Calculated properties

PBEsol predicts that a substitutional vanadium impurity at the Mo site (site 1 of 3) in Mo3ReS8 (Pmm2) (substituted fraction x = 1/6) (remark: doubtful: it includes the strain energy of another functional's geometry) has a substitution energy of -0.48 eV. rVV10 predicts that P substituting for O (site 2 of 3) in MoO3-II (P21/m) (1 in 24) has a substitution energy of 4.73 eV. PBE predicts that Pb substituting for Na in NaLiBa2H6 (Fm-3m) (1 in 4) has a substitution energy of 3.45 eV. PBEsol gives Ga substituting for Sn (site 2 of 6) in Sn6C5Ge (P3m1) (1 in 18) a substitution energy of -1.50 eV. MACE-MPA-0 (machine-learned potential) gives a substitutional Mn impurity at the Mo site (Mn(Mo)) (site 2 of 2) in Mo3N4Ti (P-6m2) (substituted fraction x = 1/12) a substitution energy of 0.45 eV. PBEsol predicts that a substitutional F impurity at the N site (F(N)) (site 2 of 2) in NNbTa (P31m) (substituted fraction x = 1/9) has a substitution energy of 3.07 eV. BLYP+D3 predicts that a substitutional Sn impurity at the As site (Sn(As)) (site 2 of 2) in AsGa2P (R3m) (substituted fraction x = 1/8) (remark: doubtful: it includes the strain energy of another functional's geometry) has a substitution energy of 1.67 eV. PET-MAD-S 1.6 (machine-learned potential) predicts that a substitutional Zn impurity at the In site (Zn(In)) in Ga3InTe4 (P3m1) (substituted fraction x = 1/4) (remark: doubtful: it includes the strain energy of another functional's geometry) has a substitution energy of 0.43 eV. PBEsol predicts that Si substituting for N in Ga4NPAs2 (I-4) (1 in 4) has a substitution energy of 1.65 eV. r²SCAN gives a substitutional B impurity at the N site (B(N)) (site 1 of 6) in HfN2Zr (Pm) (substituted fraction x = 1/12) (remark: doubtful) a substitution energy of 2.00 eV. SevenNet-l3i5 (machine-learned potential) predicts that a substitutional Sb impurity at the Si site (Sb(Si)) (site 1 of 4) in Si4TaTi (C2) (substituted fraction x = 1/20) has a substitution energy of 1.18 eV. optB88-vdW predicts that a substitutional Ga impurity at the Si site (Ga(Si)) (site 2 of 4) in C5GeSi4 (P3m1) (substituted fraction x = 1/16) (remark: doubtful: it includes the strain energy of another functional's geometry) has a substitution energy of 2.37 eV. r²SCAN gives a substitutional Ni impurity at the Rh site (Ni(Rh)) in H4Li4Rh (I4/m) (substituted fraction x = 1/4) (remark: doubtful: it includes the strain energy of another functional's geometry) a substitution energy of 1.18 eV. r²SCAN+D3(BJ) predicts that a substitutional vanadium impurity at the Mo site in MoNbSe4 (P-6m2) (substituted fraction x = 1/4) (remark: doubtful: the cells may differ in a second way, such as a distortion that only some of them made, so their differences needn't come from the stated change) has a substitution energy of 0.06 eV. PET-OMat-S (machine-learned potential) gives a substitutional Ti impurity at the Ga site (Ti(Ga)) in Ag2GaInTe4 (I-4) (substituted fraction x = 1/5) a substitution energy of -0.17 eV. WC predicts that a substitutional Ga impurity at the Ge site (Ga(Ge)) (7-fold site) in BGe2Ta (P3m1) (substituted fraction x = 1/18) (remark: doubtful: it includes the strain energy of another functional's geometry) has a substitution energy of 0.32 eV. LAK predicts that a substitutional Sb impurity at the Ge site (Sb(Ge)) (next to 1 C) in CGe2Si (P3m1) (substituted fraction x = 1/18) (remark: doubtful: it includes the strain energy of another functional's geometry) has a substitution energy of 1.65 eV. LDA predicts that a substitutional As impurity at the Ge site (As(Ge)) in FeSi-type CoGe (substituted fraction x = 1/16) has a substitution energy of 0.38 eV. PET-MAD-S 1.6 (machine-learned potential) predicts that a substitutional Ge impurity at the Si site (Ge(Si)) in Si2TaTi (Immm) (substituted fraction x = 1/16) has a substitution energy of 0.11 eV. r²SCAN gives Au substituting for Pd (4-fold site) in Pd2Si (Pnma) (1 in 16) a substitution energy of 1.39 eV. SevenNet-l3i5 (machine-learned potential) gives a substitutional Zn impurity at the Li site (Zn(Li)) in Li2O (R-3m) (1-in-16 doping, with +1.6% equibiaxial strain parallel to (111)) a substitution energy of 2.38 eV. PBE+D3(BJ) predicts that P substituting for S (site 3 of 3) in W2S3Se (P3m1) (1 in 12) has a substitution energy of 1.71 eV. r²SCAN predicts that a substitutional Si impurity at the P site (Si(P)) in HfN3P (Amm2) (substituted fraction x = 1/6) has a substitution energy of -0.25 eV. PBE gives a substitutional Ni impurity at the Cr site (Ni(Cr)) in CrN3Sr3 (P6_3/m) (substituted fraction x = 1/4) a substitution energy of 2.50 eV. PET-MAD-S 1.6 (machine-learned potential) gives a substitutional Bi impurity at the Ge site (Bi(Ge)) (site 1 of 6) in Ge6Si (P-1) (substituted fraction x = 1/24) a substitution energy of 1.28 eV. PBEsol gives Na substituting for Ta in TaWMoN3 (P3m1) (1 in 4) a substitution energy of 1.39 eV. WC predicts that Al substituting for Si (site 3 of 4) in SnSi7 (P-4m2) (1 in 28) (remark: doubtful: it includes the strain energy of another functional's geometry) has a substitution energy of 0.67 eV. PET-OMAD-S (machine-learned potential) gives a substitutional Pt impurity at the Ru site (Pt(Ru)) in Heusler AlRu2Ti (Fm-3m) (substituted fraction x = 1/16) a substitution energy of -1.32 eV. SevenNet-l3i5 (machine-learned potential) gives a substitutional As impurity at the P site (As(P)) in wurtzite BP (substituted fraction x = 1/18) a substitution energy of 0.97 eV. LDA gives O substituting for Br in Cd2Cl3Br (P3m1) (1 in 4) (remark: doubtful: it includes the strain energy of another functional's geometry) a substitution energy of 1.86 eV. PET-OMat-S (machine-learned potential) gives substitutional Al (Al(Si)) (site 2 of 2) in Si-XII (substituted fraction x = 1/32) a substitution energy of 0.39 eV. r²SCAN gives a substitutional Mg impurity at the Ag site (Mg(Ag)) in chalcopyrite AgInS2 (I-42d) (substituted fraction x = 1/8) a substitution energy of -1.54 eV.